NaAgAl2S4 (space group I-4), -1% biaxial strain in the (001) plane
functional: PBEsol
softest optical mode frequency at q = 0 (negative if unstable): 55.26 cm^-1

ZrTa2Ru3 (space group P4/mmm)
functional: OFR2
remark: doubtful: it includes the strain energy of another functional's geometry
ΔE_f: -0.41 eV atom⁻¹

Ti2Mo (space group Fmmm), on the lattice of V2Mo
functional: r²SCAN+SOC
mean density of states in a window of roughly ±0.2 eV centred on E_F: 1.327 states/eV per atom
Fermi velocity averaged over the Fermi surface: 3.264 10⁵ m/s

Al₂NP (space group Pmn2₁), +1.5% biaxial strain in the (001) plane
functional: HSE06
calculated minimum vertical band gap: 1.065 eV